r2SCAN predicts that a Ga atom (with a share of the trapped electrons; neighbours O at 1.82, 1.85 and 2.00 Å; nearest metal Ga at 2.53 Å; 1.67 Å from the defect) at an O vacancy (charge 0; the missing O was bonded to 1 In, 2 Ga and 1 Zn; nearest metals Ga at 1.6 Å, Ga at 1.7 Å, Zn at 1.8 Å, In at 2.8 Å and Ga at 3.2 Å) in amorphous In-Ga-Zn oxide (In:Ga:Zn = 1:3:6) (remark: such values missed their lab check; a learned potential made the glass) has a C_Q(⁷¹Ga) of 24.2 MHz and an EFG tensor asymmetry of 0.83.

rev-vdW-DF2 gives MoO(CH3)F3(ads) on Mo(110) (remark: this method missed its lab check; some starts fell apart, so it may be short-lived) a reaction energy of formation from solid molybdenum and the gases CH4, HF, H2O and H2 of -3.68 eV.

transition-state theory on optB88-vdW//r2SCAN+rVV10 predicts that the reaction Si-H* + TiI4 → Si-I* + TiHI3 on Si(100)-(2×1), with one H on each dimer atom (1.18 nm² cell, gas at 10 Pa) (remark: r2SCAN+rVV10 missed its lab check on sticking probabilities) has a log10 of the net turnover frequency in s⁻¹ at 150 °C, neglecting competing reactions of -7.3, a log10 of the net turnover frequency in s⁻¹ at 250 °C, neglecting competing reactions of -6.2, a log10 of the net turnover frequency in s⁻¹ at 350 °C, neglecting competing reactions of -5.4 and a log10 of the net turnover frequency in s⁻¹ at 450 °C, neglecting competing reactions of -4.8.

r2SCAN predicts that a Zn atom (bonded to 4 O at 1.94 to 1.99 Å) in amorphous InGaZnO4 quenched at 3 K/ps (quenched sample no. 2, free of defects) (remark: such values missed their lab check; a learned potential made the glass) has a ⁶⁷Zn quadrupole coupling constant (C_Q) of 20.2 MHz and an EFG tensor asymmetry of 0.54.

HSE06 on r2SCAN geometries predicts that a Zn atom (bonded to 4 O at 1.96 to 2.10 Å) in amorphous In-Ga-Zn oxide (In:Ga:Zn = 1:2:1) (defect-free, quenched sample 4) (remark: such values missed their lab check; a learned potential made the glass) has a ⁶⁷Zn quadrupole coupling constant (C_Q) of 23.8 MHz.

PBEsol on HSE06 geometries gives the mean line of the regular As atoms inside the GaAs in a stack of AlAs coherently grown on (001)-oriented GaAs (remark: one small model of the interface) a standard deviation of the initial-state As 3d core-level shift across atoms of 0.01 eV.

PBEsol predicts that polar orthorhombic (Pca21) Hf0.5Zr0.5O2 with Mg on 3.12% of the cation sites and compensating vacancies on 1.56% of the O sites (stress-free, one quasi-random Zr16Hf15MgO63 cell, uniform polarization reversal through the tetragonal structure) (remark: not checked against measurements) has a ferroelectric switching energy barrier of 45.9 meV per formula unit, an E_reversed − E_initial (dopants fixed in place) of 9.3 meV per formula unit and a spontaneous polarization P_s (half the switched charge along c) of 50.3 μC/cm².

transition-state theory on ωB97M(2)//PBE0-D3(BJ) with Lindemann falloff gives the gas-phase reaction cyclo[CH(SiCl3)CHCHCHCH] → cyclo[C(SiCl2)CHCHCHCH] + HCl (remark: the same calculation in ωB97M-V missed its lab check on main-group rates; the saddle lies below the separated products) a base-10 logarithm of the reaction rate constant in s⁻¹ at 300 °C in N2 at 100 Pa of -13.6.

r2SCAN+rVV10 predicts that the reaction O-Hf(C5H5)(NMe2)2* + H2 → O-HfH(C5H5)(NMe2)* + HNMe2 (co-reactant's ligand exchange; following O-H* + HfCp(NMe2)3 → O-Hf(C5H5)(NMe2)2* + HNMe2; the grafted Hf is bonded to one O of the surface) on α-cristobalite SiO2(101) with 4.9 single silanols per nm² (1.63 nm² cell) has a ΔE_ZPE of the intrinsic activation barrier (adsorbed state → TS) of 0.05 eV, a ΔZPE of the transition state relative to the separated reactants of 0.12 eV and a zero-point vibrational energy (ZPVE) correction to the adsorption energy of the reactant before it reacts of 0.07 eV.

RPBE ΔSCF on r2SCAN+rVV10 geometries predicts that an Al atom (bonded to 3 Cl, and to 3 Rh of the surface) of intact adsorbed AlCl3 on adsorbate-free Rh(111) (areal coverage of 1.01 per square nanometer) (remark: not checked against measurements; at best metastable, as a reacted form is lower) has a ΔBE(Al 2p3/2) vs. Al bonded to 3 Cl in gas-phase AlCl3, after adding the work function Φ of the adsorbate-free surface of -3.88 eV.

scalar-relativistic LDA predicts that an isolated pair of neutral Xe and Ir atoms (lowest electronic state found, head-on collision, by centre-of-mass energy) (remark: not checked against measurements) has an internuclear separation at closest approach for E = 300 eV of 1.021 Å, an internuclear separation at closest approach for E = 1000 eV of 0.766 Å and an internuclear separation at closest approach for E = 3000 eV of 0.565 Å.

scalar-relativistic r2SCAN gives an isolated pair of neutral Na and Re atoms (lowest electronic state found) a ΔE from the lowest to the next-lowest electronic configuration found at R = 0.25 Å of 0.82 eV, a ΔE from the lowest to the next-lowest electronic configuration found at R = 0.35 Å of 0.93 eV, a ΔE from the lowest to the next-lowest electronic configuration found at R = 0.4 Å of 0.52 eV, a ΔE from the lowest to the next-lowest electronic configuration found at R = 0.45 Å of 0.20 eV, a ΔE from the lowest to the next-lowest electronic configuration found at R = 0.5 Å of 0.09 eV and a ΔE from the lowest to the next-lowest electronic configuration found at R = 0.7 Å of 0.86 eV.